Computed values

At the BEEF-vdW on rescaled rev-vdW-DF2 geometries level, substitutional In at a lattice site 2.2 Å below the stepped Rh(211) surface (remark: the same calculation in rev-vdW-DF2 missed its lab check on pure metals) shows an E_form(In_Rh) with respect to InH3(g) − 3/2 H2(g) and solid Rh of -2.54 eV and a solute segregation energy (zero at the corresponding site 4.5 Å deep, negative where this site is more stable) of -0.36 eV. According to RPBE on rescaled rev-vdW-DF2 geometries, Br in place of one Si atom in the top plane of the Mo/Si-terminated tetragonal MoSi2(110) surface (optimized geometry has Br off its nominal site) (remark: the same calculation in rev-vdW-DF2 missed its lab check on pure metals) has an incorporation energy of Br in place of Si (Br supplied by gaseous HBr minus ½ H2, displaced atom going to crystalline Si) of -0.20 eV and a solute segregation energy (zero at the corresponding site 4.5 Å deep, negative where this site is more stable) of -4.87 eV. According to BEEF-vdW on rescaled rev-vdW-DF2 geometries, Ti substituting for one Ru atom at a depth of 4.6 Å in Ru(10-10) (remark: the same calculation in rev-vdW-DF2 missed its lab check on pure metals) has a Ti-for-Ru substitution energy vs. solid titanium and ruthenium of -1.09 eV. According to BEEF-vdW on rescaled rev-vdW-DF2 geometries, Zn substituting for one Cu atom at a depth of 2.5 Å in Cu(110) (remark: the same calculation in rev-vdW-DF2 missed its lab check on pure metals) has a Zn-for-Cu substitution energy vs. solid zinc and copper of -0.23 eV and a solute segregation energy (zero at the corresponding site 3.7 Å deep, negative where this site is more stable) of -0.03 eV.